DFT results

Crystal, System, Functional, Remark, Thermochemical threshold at 0 K [eV]
gas-phase ion-pair formation e⁻ + nPrOH → C2H5⁻ + CH2OH⁺ + e⁻, parent molecule: 1-propanol, PBE0-D3(BJ)//ωB97X-D3(BJ), not checked against measurements, 11.51
the gas-phase dissociative electron attachment e⁻ + Se(OH)2 → Se(OH)⁻ + OH, -, B2GP-PLYP-D3(BJ)//ωB97X-D3(BJ), not checked against measurements, 1.11
the gas-phase dissociative ionization e⁻ + Hf(NH2)(NMe2) → Hf(NMe2)⁺ + NH2 + 2 e⁻, -, r2SCAN-D4//ωB97X-D3(BJ), not checked against measurements, 10.05
gas-phase dissociative ionization e⁻ + EtOH → OEt⁺ (rearranged) + H + 2 e⁻, parent molecule: ethanol, ωB97M-V//ωB97X-D3(BJ), -, 10.60
dissociative electron capture by gaseous SeHCl to give SeCl⁻ and atomic hydrogen, -, ωB97M-V//ωB97X-D3(BJ), not checked against measurements, 0.58
the gas-phase dissociative ionization e⁻ + CO(OH)2 → HOCO2⁺ (rearranged) + H + 2 e⁻, parent molecule: carbonic acid, B2GP-PLYP-D3(BJ)//ωB97X-D3(BJ), this method's mean absolute error is over its lab check's limit; a structure keeps a stray imaginary mode, 16.01
gas-phase ion-pair formation e⁻ + TaCl(OMe) → TaCl⁻ + OCH3⁺ (rearranged) + e⁻, -, B2GP-PLYP-D3(BJ)//ωB97X-D3(BJ), not checked against measurements; a ground state's spin is unsure, 11.59
dipolar dissociation (DD) channel e⁻ + RuOCl3 → O⁻ + [RuCl3]⁺ + e⁻ (gas phase), -, PBE0-D3(BJ)//ωB97X-D3(BJ), not checked against measurements, 12.12